DFT results

DFT (r2SCAN) run on Al2CaIr in Pnma, no. 62 finished: mean Bader atomic volume of calcium = 13.5 Å3, mean Bader atomic volume of iridium = 41.5 Å3, mean Bader atomic volume of aluminum = 10.5 Å3
r2SCAN+rVV10 run on C7H12N2O2 in P-1, no. 2 finished: mean net atomic charge of C from Bader analysis = 0.53 e, mean net atomic charge of H from Bader analysis = 0.12 e, mean net atomic charge of O from Bader analysis = -1.25 e, mean net atomic charge of N from Bader analysis = -1.31 e
r2SCAN+U run on CaMg14TiO16 in P4/mmm finished: electron effective mass = 0.37 m₀
DFT (r2SCAN) run on AlCu2Ni3 in P-3m1, no. 164 finished: mean net atomic charge of Ni from Bader analysis = -0.57 e, mean net atomic charge of Cu from Bader analysis = -0.13 e, mean net atomic charge of Al from Bader analysis = 1.97 e
DFT (r2SCAN) run on CoFeNi2 in I4/mmm, no. 139 finished: number of electrons in occupied 3d states per Fe atom = 6.7, DOS-weighted average of E − E_F over occupied Fe 3d states = -3.22 eV, number of electrons in occupied 3d states per Co atom = 7.8, DOS-weighted average of E − E_F over occupied Co 3d states = -2.59 eV, number of electrons in occupied 3d states per Ni atom = 8.8, DOS-weighted average of E − E_F over occupied Ni 3d states = -2.27 eV
r2SCAN+rVV10 run on NaTbSe2 in R-3m finished: density of states effective mass for electrons = 1.3 m₀, electron effective density of states (Nc) at 300 K = 3.6e+19 cm^-3, ΔE to next CB = 2.45 eV, hole mass = 0.79 m₀, hole DOS mass m_dh = 1.5 m₀, effective valence band density of states (300 K) = 4.6e+19 cm^-3
r2SCAN shifted to the HSE06 gap run on Sr2Bi2O5 in P21/m finished: n(589 nm) for E ⊥ bc = 2.09, n (E ∥ b, λ = 589 nm) = 2.15, index of refraction along c at a wavelength of 589 nm = 2.22
r2SCAN+rVV10 run on BaAgCmSe3 in Cmcm, no. 63 finished: electron mass parallel to the a-axis = 0.52 m₀, m_e* along b = 1.0 m₀, electron effective mass along [001] = 1.1 m₀
r2SCAN with spin–orbit coupling run on O6Ra3Se in R-3, no. 148 finished: spin-splitting energy ΔE (VB) = 0.00 meV, valence-band linear Rashba/Dresselhaus spin-splitting coefficient = 0.00 eV Å, spin splitting of the conduction band = 0.00 meV, linear spin-splitting coefficient of the conduction band = 0.00 eV Å
DFT (r2SCAN) run on Na4Sn2Si3O12 in R-3c finished: number of electrons in occupied 5s states per Sn atom = 0.6, centre of gravity of the occupied Sn 5s states with respect to the top of the valence band = -7.32 eV, number of electrons in occupied 5p states per Sn atom = 0.9, centre of gravity of the occupied Sn 5p states with respect to the top of the valence band = -4.65 eV, number of electrons in occupied 3p states per Si atom = 0.9, centre of gravity of the occupied Si 3p states with respect to the top of the valence band = -3.81 eV
DFT (r2SCAN) run on γ-AlLiO4Si finished: shortest Si–O distance = 1.62 angstrom, shortest Al–O distance = 1.73 angstrom, shortest Li–O distance = 1.94 angstrom
r2SCAN+rVV10 run on AgAuTe4 in P2/c, no. 13 finished: ε_1 at 633 nm = 6.2, imaginary part of the relative permittivity at 633 nm = 24
DFT (r2SCAN) run on Nb2Ru3Zn2 in C2/m finished: number of electrons in occupied 4d states per Nb atom = 4.2, DOS-weighted average of E − E_F over occupied Nb 4d states = -3.08 eV, number of electrons in occupied 4d states per Ru atom = 7.4, DOS-weighted average of E − E_F over occupied Ru 4d states = -2.66 eV, number of electrons in occupied 3d states per Zn atom = 9.9, DOS-weighted average of E − E_F over occupied Zn 3d states = -7.33 eV
DFT (r2SCAN) run on ordered Zr0.5Ti0.5In0.5Al0.5 in P4mm, no. 99 finished: volume-normalized absorption cross section of a small nanosphere in water (400–700 nm) = 15 μm²/μm³, volume-normalized absorption cross section of a small nanosphere in water (700–1350 nm) = 6.3 μm²/μm³
r2SCAN+rVV10 run on CH3CoNa3O7P2 in P21/m, no. 11 finished: average volume per atom = 11.3 Å³ per atom
DFT (r2SCAN) run on BaAg2In3 in Cmcm finished: mean Bader atomic volume of barium = 30.8 Å3, mean Bader atomic volume of silver = 22.8 Å3, mean Bader atomic volume of indium = 26.9 Å3
DFT (r2SCAN) run on GaNbNi6 in P-6m2, no. 187 finished: DOS at the Fermi level = 0.44 per eV per atom
DFT (r2SCAN) run on AlFeMn2 in Pmmm, no. 47 finished: net magnetization = 0.00 μB per atom
DFT (r2SCAN) run on pyrochlore Eu2O7Ti2 finished: density of states effective mass for electrons = 4.2 m₀, electron effective density of states (Nc) at 300 K = 2.2e+20 cm^-3, splitting between the lowest CB and the next like-spin CB = 0.04 eV, spin splitting between the conduction band edges = 2.43 eV, hole mass = 7.0 m₀, hole DOS mass m_dh = 6.8 m₀
r2SCAN+U+rVV10 run on Br5IRb2V in Imm2, no. 44 finished: abs(m_spin) on V (SOC) = 1.12 μ_B, spin contribution to the total magnetic moment with SOC = 1.01 μB per formula unit
DFT (r2SCAN) run on B2BaLaO6 in R-3, no. 148 finished: V_zz(Ba) = -3.71 ×10²¹ V/m², η_Q(Ba) = 0.00, magnitude of C_Q(Ba) = 21.2 MHz, highest Ba NQR frequency = 10.6 MHz, V_zz(La) = -7.52 ×10²¹ V/m², η_Q(La) = 0.00
DFT (r2SCAN) run on Ag7NbS6 in P1, no. 1 finished: electron effective mass = 0.28 m₀
r2SCAN+U run on BaFe2CmO5 in P4/mmm, no. 123 finished: net magnetic moment = 0.00 μB per formula unit
DFT (r2SCAN) run on Rh2ScSi3 in I4/mmm, no. 139 finished: elastic stiffness C11 = 235 GPa, elastic stiffness C12 = 99.7 GPa, elastic stiffness C13 = 127 GPa, elastic stiffness C33 = 302 GPa, elastic stiffness C44 = 56.0 GPa, elastic stiffness C66 = 74.3 GPa
DFT (r2SCAN) run on CuFePd6 in P4/mmm, no. 123 finished: average volume per atom = 14.3 Å³ per atom
r2SCAN+rVV10 run on As2FeLa6 in P-62m, no. 189 finished: elastic stiffness C11 = 72.4 GPa, elastic stiffness C12 = 31.5 GPa, elastic stiffness C13 = 38.5 GPa, elastic stiffness C33 = 82.2 GPa, elastic stiffness C44 = 32.9 GPa
DFT (r2SCAN) run on AlCuNi6 in P4/mmm, no. 123 finished: bulk modulus B_0 = 203 GPa
DFT (r2SCAN) run on CCuO5Sr2 in I-42m, no. 121 finished: m* of holes parallel to the (001) plane = 0.36 m₀
r2SCAN+rVV10 run on Ag2BaSe2SiTe2 in C2, no. 5 finished: V_zz(Si) = 0.87 ×10²¹ V/m², η_Q(Si) = 0.20, V_zz(Te) = 38.5 ×10²¹ V/m², η_Q(Te) = 0.75, V_zz(Se) = 23.9 ×10²¹ V/m², η_Q(Se) = 0.75
r2SCAN+rVV10 run on ScSe4U in P2/m, no. 10 finished: abs(m_spin) on U (SOC) = 1.24 μ_B
r2SCAN+rVV10 run on Fe(BC4N4)2·2H2O in I-42d, no. 122 finished: magnitude of C_Q(H) = 0.227 MHz, highest H NQR frequency = 0.179 MHz
hybrid DFT (HSE06) run on ordered RuAs1.5P0.5 in Pm, no. 6 finished: theoretical energy gap = 0.84 eV